{"formula": "Si: the Si(001) surface with 1 As, 2 P and 2 H added, structure 49e0c5", "xc": "PBEsol", "energy change from the start [eV]": -1.51}